Task: estimate the r²SCAN+U+rVV10 result for TlBaMnCl₅ (C2/c).
Answer: electron DOS effective mass 3.7 m₀, N_C (300 K) 1.8e+20 cm⁻³, CB1–CB2 separation within the CBM spin channel 0.06 eV, hole mass 4.8 m₀, hole density-of-states effective mass 9.7 m₀ and effective density of states for holes at room temperature 7.6e+20 cm⁻³

Q: What does DFT-r2SCAN give for BaGd2Si3O10 (P21/m)?
A: The electron DOS effective mass is 49 m₀, the N_C (300 K) is 8.6e+21 cm⁻³, the CB1–CB2 separation within the CBM spin channel is 0.00 eV, the hole mass is 6.3 m₀, the hole density-of-states effective mass is 10 m₀ and the effective density of states for holes at room temperature is 8e+20 cm⁻³.

Task: estimate the DFT-r2SCAN result for Fr₃NdSb₂O₆ (P-3m1).
Answer: electron DOS effective mass 4.8 m₀, N_C (300 K) 2.6e+20 cm⁻³, CB1–CB2 separation 0.00 eV, hole mass 1.4 m₀, hole density-of-states effective mass 1.5 m₀ and effective density of states for holes at room temperature 4.6e+19 cm⁻³

Task: estimate the r²SCAN+rVV10 result for C₁₄H₁₄O₄ (P2₁).
Answer: electron DOS effective mass 12 m₀, N_C (300 K) 1.1e+21 cm⁻³, CB1–CB2 separation 0.00 eV, hole mass 3.3 m₀, hole density-of-states effective mass 4.5 m₀ and effective density of states for holes at room temperature 2.4e+20 cm⁻³

Q: What does DFT-r2SCAN give for SrLaCuOsO6 (P1)?
A: The electron DOS effective mass is 7.4 m₀, the N_C (300 K) is 5e+20 cm⁻³, the CB1–CB2 separation within the CBM spin channel is 0.54 eV, the hole mass is 3.1 m₀, the hole density-of-states effective mass is 4.7 m₀ and the effective density of states for holes at room temperature is 2.5e+20 cm⁻³.

Q: What does r²SCAN+rVV10 give for C28H10F10 (P-1)?
A: The electron DOS effective mass is 4.4 m₀, the N_C (300 K) is 2.3e+20 cm⁻³, the CB1–CB2 separation is 0.30 eV, the hole mass is 6.2 m₀, the hole density-of-states effective mass is 7.7 m₀ and the effective density of states for holes at room temperature is 5.4e+20 cm⁻³.

Task: estimate the DFT-r2SCAN result for Ag₂HgSiS₄ (I-42m).
Answer: electron DOS effective mass 0.20 m₀, N_C (300 K) 2.3e+18 cm⁻³, CB1–CB2 separation 2.22 eV, hole mass 1.1 m₀, hole density-of-states effective mass 3.0 m₀ and effective density of states for holes at room temperature 1.3e+20 cm⁻³

Q: What does r²SCAN+rVV10 give for CHAgO2 (Pccn)?
A: The electron DOS effective mass is 3.0 m₀, the N_C (300 K) is 1.3e+20 cm⁻³, the CB1–CB2 separation is 0.14 eV, the hole mass is 2.4 m₀, the hole density-of-states effective mass is 5.8 m₀ and the effective density of states for holes at room temperature is 3.5e+20 cm⁻³.